Simulation summary

* the reaction Rh(acac)(cod)* → Rh(cyclo[CH2CH2CHCHCH2CHCHCH])(acac)* + H* on Rh(111) precovered with 7.6 O per nm², 1.57 nm² cell, acac: acetylacetonate, cod: 1,5-cyclooctadiene: harmonic transition-state theory on rev-vdW-DF2 (remark: this method missed its lab check on clean surfaces' barriers; the layer rearranges into a higher form than its reference, and a lower one may exist; the layer has a lower arrangement that the search missed; the search may have missed a lower arrangement of the layer; may be too fast, as any rise to the separated fragments isn't counted) log10(kf/s⁻¹) at 200 °C -3.5, log10(kf/s⁻¹) at 300 °C -0.6, log10(kf/s⁻¹) at 400 °C 1.4